Simulation summary

unsupported (0001) nanosheet of 2 cation layers taken from the wurtzite polymorph of ZnO (P6_3mc), 2×2 cell, with 1 × (O²⁻ added on the positive face and O²⁻ taken off on the negative face) per 36 Å² cell, faces named by its polarization as cut / r²SCAN+rVV10 (remark: not checked against measurements; the film left that phase as it relaxed, and what it became depends on the search; the phase may yet survive in DFT) / excess stress per face along the cell's 6.46 Å edge (positive if tensile) -1.86 N/m / excess stress per face perpendicular to the cell's 6.46 Å edge (positive if tensile) -1.80 N/m / magnitude of the shear excess stress per face along the cell's 6.46 Å edge 0.00 N/m